1. baddeleyite (zirconium(IV) oxide), O(i)–O(i) pair, charge +1, spin 1/2, about C1 symmetry, nucleus: Zr with 8 O at 2.05 to 2.83 Å, 2.83 Å from the atom with the most spin: r2SCAN on HSE06 geometries (remark: the isotropic part lacks core polarization; in a test radical the isotropic part was over 25% off the all-electron value) anisotropic component (A∥ − A_iso)/2 of the ⁹¹Zr hyperfine tensor -2.66 MHz